Within r2SCAN+rVV10 shifted to the HSE06 gap, monoclinic AgPaSe3 (C2/m, no. 12) is found to have a principal index of refraction at λ = 589 nm with vibration direction 45° from c of 3.55, a refractive index along the b axis at 589 nm of 3.78 and a refractive index for 589 nm light polarised at an angle of 21° to the a-axis of 3.87.
Within r2SCAN, cubic HfCoPtZn (F-43m, no. 216) is found to have a stiffness coefficient c11 of 223 GPa, a stiffness coefficient c12 of 152 GPa and a stiffness coefficient c44 of 91.0 GPa.